DFT results

1. LiAlS2 in P3m1, (11-20) surface, 11.3 Å film: HSE06@PBE electron affinity 3.27 eV
2. ordered Ge₀.₅Si₀.₅O₂ in Cmmm, (100) facet, 15.3 Å film: WC electron affinity 5.21 eV